Calculations on the RbI (110)/K3AuO (110) interface, lattice match 2 with r2SCAN+rVV10 yield a work of interfacial separation of 0.360 J m-2, a closest atomic contact across the interface of 3.46 Å and an interfacial dipole of 0.474 eV. Calculations on Pm-3m TbZn(110) on P63/mmc PtSn(10-11), fit 2 with r2SCAN+rVV10 yield a work of interfacial separation of 3.14 J m-2, a closest atomic contact across the interface of 2.46 Å and a ΔΦ (TbZn relative to PtSn) of -1.17 eV. With r2SCAN+rVV10, we obtain for Fm-3m Cu(100) on P63/mmc CuAlO2(10-10) (remark: this method failed a lab check: work of separation) a work of interfacial separation of 1.07 J m-2. Calculations on I4/mmm In(001) on Fm-3m PbPo(100) with r2SCAN+rVV10 (remark: this method failed a lab check: work of separation) yield a work of interfacial separation of 0.590 J m-2. Calculations on Fd-3m HfMo2(111) on Pm-3m MgAu(110), fit 4 with r2SCAN+rVV10 yield a work of interfacial separation of 3.36 J m-2, a closest atomic contact across the interface of 2.76 Å and a ΔΦ (HfMo2 relative to MgAu) of 0.659 eV. With r2SCAN meta-GGA, we obtain for the (001) face of KCaAl2F9 [#20] a surface energy σ of 0.6 J m-2. Calculations on W3Al on amorphous ZrO2 with r2SCAN meta-GGA (remark: a learned potential made the glass; this method failed a lab check: effective work function on HfO₂) yield an effective workfunction Φ_eff of 3.97 eV. Calculations on RbBr (100) deposited on HfGeO4 (001) with r2SCAN+rVV10 with HSE06 band edges yield a valence-band offset (RbBr minus HfGeO4) of 1.31 eV and a conduction-band offset (RbBr minus HfGeO4) of 0.423 eV. With r2SCAN+rVV10, we obtain for Fd-3m LiGa(110) on I-42d ZnSnSb2(100), fit 2 (remark: this method failed a lab check: work of separation) a work of interfacial separation of 1.01 J m-2. Calculations on zinc-blende ZnS [#216] with derived from HSE06 and from an estimate of the branch point (r2SCAN) yield a shifted charge neutrality level (CNL) relative to the CBM of -1.478 eV. Calculations on a Zr (10-11) contact on InP (110) with r2SCAN+rVV10 with HSE06 band edges (remark: this method failed a lab check: a barrier's change between two metals on one substrate) yield a barrier height ΦBn of 0.451 eV and a barrier height ΦBp of 0.931 eV. Calculations on Ru(0001) on TaN-ended TaN(11−21) (ε-TaN structure) with r2SCAN+rVV10 yield a work of separation (WoS) of 3.82 J m-2, a Wad (capped at 2γ_metal) of 3.82 J m-2, a Young–Dupré contact angle of 79.8 deg and a film–substrate separation of 2.02 Å. With r2SCAN+rVV10, we obtain for Fm-3m Pt(100) on P4/nmm PaAs2(001) a work of interfacial separation of 4.03 J m-2, a closest atomic contact across the interface of 2.66 Å and a ΔΦ (Pt relative to PaAs2) of 1.19 eV. With r2SCAN+rVV10 with HSE06 band edges, we obtain for BiFeO3 (11-20) deposited on AlSb (110) a valence-band offset (BiFeO3 minus AlSb) of -2.26 eV and a conduction-band offset (BiFeO3 minus AlSb) of -0.432 eV. Calculations on an InOCl/ZrNI heterobilayer with HSE06 with r2SCAN's spin-orbit shift (remark: unreliable, as it has next to no gap) yield a calculated band gap of ZrNI of 1.17 eV and a calculated band gap of InOCl of 4.25 eV. With r2SCAN+rVV10, we obtain for the TbHg (110)/C-type Pr2O3 (110) interface a closest atomic contact across the interface of 2.12 Å and an interfacial dipole of 2.58 eV.